Computed values

Compound & Symmetry & Theory & Formation energy per atom [eV per atom] \\
\hline
tetragonal CuKTe$_{2}$Zn & I$\bar{4}$m2 & r2SCAN+rVV10 & -0.62 \\